Simulation summary

We ran HSE06 on a Ba atom occupying a Hf lattice site neighboring a Lu atom occupying a Hf lattice site in monoclinic HfO₂ (remark: the host may rearrange around Ba_Hf–Lu_Hf(-1)) and found that its metastable charge-state transition level (-2/-1) referenced to the VBM is 1.88 eV and its metastable charge-state transition level (-2/-1) under the CBM is 3.80 eV.
We ran r2SCAN on a Ga atom occupying a Zr lattice site neighboring a La atom occupying a Zr lattice site in m-ZrO₂ (remark: the host may rearrange around Ga_Zr–La_Zr(0)) and found that its metastable charge-state transition level (-1/0) referenced to the VBM is 0.85 eV.
We ran r2SCAN on interstitial H next to interstitial H in theta-Al2O3 (C2/m) and found that its metastable charge-state transition level (+1/+2) referenced to the VBM is 3.91 eV, its metastable charge-state transition level (0/+1) referenced to the VBM is 1.16 eV, its metastable charge-state transition level (-1/0) referenced to the VBM is 5.60 eV and its metastable charge-state transition level (-2/-1) referenced to the VBM is 2.84 eV.
We ran HSE06 on a N atom occupying an O lattice site neighboring a Ti atom occupying a Ga lattice site in beta-Ga₂O₃ (C2/m) (remark: N_O–Ti_Ga(+4) may not be converged) and found that its metastable charge-state transition level (+3/+4) referenced to the VBM is 1.27 eV and its metastable charge-state transition level (+3/+4) under the CBM is 2.91 eV.